Computed values

Crystal & System & Functional & Remark & ε(+2/+1) − E$_{VBM}$ (monoclinic ZrO$_2$) [eV] \\
\hline
an O vacancy near the interface of monoclinic ZrO2(001) on amorphous SiO2 & 1.5 Å into the monoclinic ZrO2 from interface 1, at a site bonded to 3 Zr & r²SCAN & one site in one model; includes a wider rearrangement of the stack; the same calculation in HSE06 missed its lab check & 2.66 \\